CaGeF [R-3m] by r²SCAN → density 3.98 g/cm³, cohesive energy 4.62 eV/atom
IrScH₃ [#63] by GGA-PBEsol → formation energy -0.65 eV/atom
GeH [P-3m1] by r2SCAN+rVV10 → volume 17.1 Å³/atom
TaOI₂ [#12] by r2SCAN, of the electrons alone, at long wavelengths → birefringence 0.559, refractive index 2.544
Cr₂CdHgO₈ [#12] by G0W0 with spin-orbit coupling → calculated band gap 3.45 eV
Y₂O₄ [#12] by HSE → formation energy -3.08 eV/atom
Al₅CoSc [#123] by r²SCAN → magnetic moment 0.00 μB/atom
Al₂ZnCu₂ [#164] by GGA-PBEsol → magnetic moment 0.00 μB/atom
LaSc3Al4 [P4/mmm] by r²SCAN → formation energy -0.44 eV/atom
PaPtIn [F-43m] by r²SCAN → density 12.25 g/cm³, energy above competing phases 48 meV/atom, cohesive energy 5.59 eV/atom
Pb₂Cs₂ClF₅ [#44] by r2SCAN+rVV10 → formation energy -2.57 eV/atom
ScNaTe₂ [#141] by r2SCAN, of the electrons alone, at long wavelengths → refractive index 3.020, birefringence 0.092
CsGeI₂Br [#8] by HSE06 with spin-orbit coupling → Rashba coefficient of the valence edge in HSE06 0.24 eV Å, overall share of the conduction edge's spins on one axis in HSE06 90 %, excess of the least direct gap over the band gap with spin-orbit coupling in HSE06 0.00 eV, overall share of the valence edge's spins on one axis in HSE06 58 %, valley splitting of the valence edge in HSE06 0.000 meV
Cu6S5 [R-3], no spin by r²SCAN → density 4.85 g/cm³, cohesive energy 3.51 eV/atom, states at Fermi level 0.759 per eV per atom
BeB2S4 [I-4] by r²SCAN → formation energy -0.67 eV/atom
Sr₃Cu₂CN₄ [#115] by r²SCAN → volume 16.5 Å³/atom
Y₅As₂O₁₀N₃ [#12] by r2SCAN+rVV10 → formation energy -2.73 eV/atom
BeNaKI₄ [#62] by r2SCAN+rVV10 → magnetic moment 0.00 μB/atom
Bi₂Sc₃CsTe₂ [#156] by GGA-PBEsol → phonon-limited resistivity at 300 K along the best direction 38.85 μΩ cm, ratio of the highest to the lowest resistivity by direction 8.20, phonon-limited resistivity at 77 K by Ziman's formula 9.34 μΩ cm, rise of the phonon-limited resistivity with temperature at 300 K 0.36 % per K, Drude lifetime of the electrons at 300 K 26.8 fs, plasma energy in PBEsol 1.82 eV
PbRh₃CsS₂ [#166] by r²SCAN → spin polarisation of the current, negative for the minority spin 0.0 %, lowest plasma frequency of any direction 0.40 eV, highest plasma frequency of any direction 2.04 eV, resistivity times mean free path 39.1 10⁻¹⁶ Ω m², resistivity times mean free path, along the best axis 26.8 10⁻¹⁶ Ω m², resistivity times mean free path, along the worst axis 497.2 10⁻¹⁶ Ω m²
AlCsTe₂ [#15] by HSE → calculated band gap 2.78 eV
TaK₃Te₂Se₂ [#42] by r2SCAN+rVV10 → magnetic moment 0.00 μB/atom
Pd₂CaSi₂ [#139], species: O2 by r²SCAN → energy given off on taking up O2 9.63 eV per molecule, mass that the first step takes up as O2 6.9 %
half-Heusler SnAuSc [#216], temperature: 300, carriers: electrons, doping: 19 by derived from HSE06 and from r2SCAN's bands (with spin-orbit coupling) → calculated band gap with spin-orbit coupling 0.10 eV
CrCs₂Cl₆ [#139] by r2SCAN+rVV10 → density 3.44 g/cm³, energy above competing phases 31 meV/atom, cohesive energy 3.29 eV/atom
hexagonal Pd₂Ge by r²SCAN → mean ε2 of the transitions between bands from 800 to 2500 nm 20.3, mean absorption of a small sphere in water from 700 to 1350 nm 5.9 μm² per μm³, mean absorption of a small sphere in water from 400 to 700 nm 15.0 μm² per μm³
K2GaAlTe4 [I-42m] by r2SCAN+rVV10 → calculated least direct gap 1.56 eV
SmH₂Cl [#166] by r²SCAN (remark: 4f levels left out) → calculated band gap 2.03 eV
Hg2NBr [P63/mmc] by r2SCAN+rVV10 → formation energy 0.13 eV/atom [measured: Hg2NBr (phase not stated): formation enthalpy 15 kcal/mol]
WHgO₄ [#15] by HSE → calculated least direct gap 4.08 eV
Zn₂SrAs₂ [#164] by r2SCAN+rVV10 → density-of-states mass of the electrons 0.55 mₑ, electron mass in the lightest direction 0.11 mₑ, electron mass in the heaviest direction 16.6 mₑ, electrons' distance to the next band at their edge 0.59 eV, density-of-states mass of the holes 0.64 mₑ, hole mass in the lightest direction 0.27 mₑ
La₄B₂N₅ [#12] by r2SCAN+rVV10 → volume 14.8 Å³/atom